Simulation summary

gas-phase dissociation ZrEt4 → ZrEt3 + C2H5; B2GP-PLYP-D3(BJ)//ωB97X-D3(BJ) (remark: not checked against measurements); ΔE_diss(0 K) 2.98 eV
the gas-phase dissociation NbI → Nb + I; r2SCAN-D4//ωB97X-D3(BJ) (remark: not checked against measurements; includes a large, rough spin-orbit shift); ΔE_diss(0 K) 3.17 eV